Calculated properties

Al3As3In3P2Sb in P31m, trigonal, Zn-for-Al substitution (Zn_{Al}), 1/9 substitution by PET-OMat-S (machine-learned potential) => energy of substitution 0.57 eV
rhombohedral Sb2Te3 in R-3m, rhombohedral, Cl-for-Te substitution (Cl_{Te}) (6-fold site), 1/21 substitution by rev-vdW-DF2 (remark: doubtful) => energy of substitution -0.96 eV